Calculated properties

According to r2SCAN on HSE06 geometries, S on Si's site in diamond cubic Si (Fd-3m) (charge +1, spin 1/2, about C3v symmetry, nucleus: Si with 4 Si at 2.35 to 2.37 Å, 3.76 Å from the atom with the most spin, mean of 6 alike) has a Voronoi spin population of the atom of 0.009 electrons.